According to ωB97X-D3(BJ), gaseous SiF2(NEtMe)⁺ (singlet, cation of: (ethylmethylamido)difluorosilicon) has a Hirshfeld charge on the Si atom of 0.88 e, a Hirshfeld charge on each F atom of -0.10 e and a Hirshfeld charge on the ethylmethylamido ligand of 0.31 e.
At the ωB97X-D3(BJ) level, gaseous SiHMe3⁺ (doublet, cation of: trimethylsilane) shows a Hirshfeld charge on the Si atom of 0.54 e, a Hirshfeld charge on the lone H on the central Si of -0.03 e, a least positive Hirshfeld charge on one methyl ligand of 0.07 e, a most positive Hirshfeld charge on one methyl ligand of 0.35 e, a Hirshfeld spin population on the Si atom of 0.19 and a Hirshfeld spin population on the lone H on the central Si of 0.02.